DFT results

* AsSbSe2Te, sheet: vdW-DF-cx (remark: doubtful) E_vac − E_CBM 4.7 eV
* BiSbSeTe₂, 2D sheet, parallel-stacked bilayer, Te on top of Te: hybrid DFT (HSE06) (remark: doubtful) E_vac − E_CBM 4.2 eV
* InSe, 2D sheet, double layer, 180° relative rotation, Se facing a hollow of the other layer: PBEsol+D3(BJ) E_vac − E_CBM 4.5 eV
* WTe₂, 2D sheet, double layer, 180° relative rotation, Te facing a hollow of the other layer: SCAN E_vac − E_CBM 3.6 eV
* MoTe₂, 2D sheet, bilayer, one layer rotated by 180°, Te directly above Te: DFT-LDA E_vac − E_CBM 4.0 eV
* InGaTe₂, 2D sheet, 2L, θ = 0°, Te-over-hollow registry: PBEsol+D3(BJ) (remark: doubtful) E_vac − E_CBM 3.8 eV
* InGaS2, sheet, two layers, parallel, S over a hollow: HSE06@PBE (remark: doubtful) E_vac − E_CBM 4.6 eV
* MoS₂, 2D sheet, parallel-stacked bilayer, S on top of S: HSE03 E_vac − E_CBM 4.0 eV
* PbSe, sheet, two layers, turned 180°, Pb over Pb: hybrid DFT (HSE06) (remark: doubtful) E_vac − E_CBM 5.7 eV
* WS₂, 2D sheet, parallel-stacked bilayer, S on top of S: RPBE E_vac − E_CBM 3.7 eV
* SnS₂, 2D sheet: DFT-LDA E_vac − E_CBM 5.4 eV
* HgGeSe₂, 2D sheet: DFT (PBEsol) (remark: doubtful) E_vac − E_CBM 5.4 eV